A neutral Ag vacancy in Sr2AgZn (P4/mmm) (32-atom cell, from the pure elements) was studied in DFT (r2SCAN), where its defect formation energy equals 0.52 eV.
Within DFT (PBEsol), a neutral In vacancy (site 2 of 2) in rubidium scandium indium chloride (RbScIn2Cl6) (R3) (30-atom cell, chemical potentials of the pure elements) is found to have a defect formation energy of 0.67 eV.
Within SevenNet-l3i5 (machine-learned potential), a neutral Si interstitial in La2Pt4AlSi3 (C222) (30-atom cell, from the pure elements) is found to have a defect formation energy of 1.56 eV.
Within DFT (r2SCAN), neutral interstitial H in titanium germanide (Ti5Ge3) (Fmmm) (32-atom cell, Ti-rich growth conditions) is found to have a defect formation energy of -1.10 eV.
Within DFT (r2SCAN), neutral interstitial N in lanthanum platinum palladium boride (La2Pt2Pd4B) (I4/mmm) (36-atom cell, chemical potentials of the pure elements) is found to have a defect formation energy of -0.01 eV.
Within DFT (r2SCAN), a neutral Sr vacancy (site 2 of 2) in Sr2IrNi (R3m) (28-atom cell, from the pure elements) is found to have a defect formation energy of 2.77 eV.
A neutral Zn vacancy (next to 14 Zn) in HfAgZn14 intermetallic (Amm2) (32-atom cell, chemical potentials of the pure elements) was studied in r²SCAN+SOC, where its defect formation energy equals 0.12 eV.
Within DFT (r2SCAN), a neutral Sr vacancy in SrCa3Pt intermetallic (Pm-3m) (40-atom cell, chemical potentials of the pure elements) is found to have a defect formation energy of 0.82 eV.